Simulation summary

Q: What does r2SCAN+rVV10 give for C3H9Al3NO14P3 (Cc)?
A: The C11 is 91.6 GPa, the C12 is 29.0 GPa, the C13 is 18.3 GPa, the C22 is 82.5 GPa, the C23 is 22.9 GPa and the C33 is 68.5 GPa.

Task: estimate the r2SCAN+rVV10 result for Zr5Te8 (C2/m).
Answer: C11 82.5 GPa, C12 35.3 GPa, C13 33.6 GPa, C22 92.6 GPa, C23 28.7 GPa and C33 95.8 GPa